Simulation summary

Formula  Space group  Theory  Bulk modulus B [GPa]
AlInSi2O7  C2  PBEsol  173
Au2 Cu1 Ge1 La4  Pmm2, No. 25  MACE-MPA-0 (machine-learned potential)  50